Computed values

TiNb in Fd-3m was studied in PET-OMAD-S (machine-learned potential), where its formation enthalpy equals 0.0 eV/atom.
Within MS1, MnFe2Ni3 in P4/mmm (remark: doubtful: it includes the strain energy of another functional's geometry) is found to have a formation enthalpy of -0.1 eV/atom.
SrBaTi2N4 in P4mm was studied in SevenNet-l3i5 (machine-learned potential), where its formation enthalpy equals -1.4 eV/atom.
Within HSE06, Ti6CN5 in P-31m is found to have a formation enthalpy of -1.6 eV/atom.
Within SevenNet-0 (machine-learned potential), IrIn2 in Fm-3m is found to have a formation enthalpy of -0.1 eV/atom.
Within r2SCAN, Sb2CrO2Te3 in I4/mmm is found to have a formation enthalpy of -0.5 eV/atom.
Within PBEsol, MgCuZn2Se4 in I-42m is found to have a formation enthalpy of -0.6 eV/atom.
Within HSE06, K3Co2BiO6 in C2/m (remark: not the ground state) is found to have a formation enthalpy of -1.3 eV/atom.
GaB3PAs3 in Cm was studied in vdW-DF3-opt1 (remark: doubtful: it includes the strain energy of another functional's geometry), where its formation enthalpy equals 0.0 eV/atom.
Be3MgCd2Se6 in C2 was studied in TM, where its formation enthalpy equals -0.7 eV/atom.
Within LAK, Ba2CrNbS5O in I4mm (remark: not the ground state; doubtful: it includes the strain energy of another functional's geometry) is found to have a formation enthalpy of -1.8 eV/atom.
Within SOGGA, CaSn2Bi in P4/mmm is found to have a formation enthalpy of -0.5 eV/atom.
LaMgAuAg in R3m was studied in LDA, where its formation enthalpy equals -0.5 eV/atom.
Within mBEEF, Mn2Fe4Al3Sn3 in Imm2 (remark: doubtful: it includes the strain energy of another functional's geometry) is found to have a formation enthalpy of -0.1 eV/atom.
InAl3P2As2 in Cmm2 was studied in r2SCAN, where its formation enthalpy equals -0.6 eV/atom.
ordered Mg0.8Zn0.2O in I4/m was studied in LDA (remark: doubtful: it includes the strain energy of another functional's geometry), where its formation enthalpy equals -2.8 eV/atom.
RbClF2 in R-3m was studied in r2SCAN+D4, where its formation enthalpy equals -1.8 eV/atom.
Within LDA, Hg3Zn3S4Te2 in Cm (remark: doubtful: it includes the strain energy of another functional's geometry) is found to have a formation enthalpy of -0.4 eV/atom.
Within vdW-DF3-opt2, GaAlPN in P3m1 is found to have a formation enthalpy of -0.4 eV/atom.
Within LDA, Sc2InYN4 in C2/m (remark: doubtful: it includes the strain energy of another functional's geometry) is found to have a formation enthalpy of -1.9 eV/atom.
Within BEEF-vdW, ordered MoAs0.5P0.5 in Imm2 is found to have a formation enthalpy of -0.4 eV/atom.
Within LDA, Sc3Co2Ga in P4/mmm (remark: doubtful: it includes the strain energy of another functional's geometry) is found to have a formation enthalpy of -0.5 eV/atom.
KRbPdH2 in Cmcm was studied in MACE-MPA-0 (machine-learned potential), where its formation enthalpy equals -0.3 eV/atom.
lithium hexafluorotantalate in C2/m was studied in PBEsol, where its formation enthalpy equals -3.3 eV/atom.
Within HSE06, WRu3 in Pm-3m (remark: doubtful: it includes the strain energy of another functional's geometry) is found to have a formation enthalpy of 0.0 eV/atom.
In4NP2As in R3m was studied in PET-MAD-S 1.6 (machine-learned potential), where its formation enthalpy equals -0.2 eV/atom.
RuNiCu in P3m1 was studied in RPA@PBEsol (remark: doubtful: it includes the strain energy of another functional's geometry), where its formation enthalpy equals 0.2 eV/atom.
DyCu3Ga2 in P6/mmm was studied in MACE-MPA-0 (machine-learned potential), where its formation enthalpy equals -0.3 eV/atom.
Hf2RhZn in Fm-3m was studied in PBEsol, where its formation enthalpy equals -0.4 eV/atom.
ordered MgS0.5Se0.5 in P-4m2 was studied in PET-OMAD-S (machine-learned potential), where its formation enthalpy equals -1.0 eV/atom.
Within PBEsol+D3, CaAuO2 in C2/m is found to have a formation enthalpy of -1.8 eV/atom.
ordered TaAs0.5P0.5 in Pmc2_1 was studied in r2SCAN+SOC, where its formation enthalpy equals -0.7 eV/atom.